DFT results

Compound	System	Method	Remark	Total in-plane IR intensity per cell (both components added) [km/mol]
α-cristobalite SiO2(101) with 4.9 single silanols per nm²	band of the symmetric Si-C stretch of CH3 bonded to Si (mixed with the symmetric Si-O stretch of O bonded to two Si; one mode per cell) at the reacting site before the step O-SiMe3* + AlMe3 → O-AlMe2* + SiMe4 (earlier: SiMe3(NMe2) binds at O-H and loses NMe2 as HNMe2), 1.6 nm² cell	GGA-PBEsol	not checked against measurements; less sure, as it couples to atoms that were held; rough, from few k-points	1.7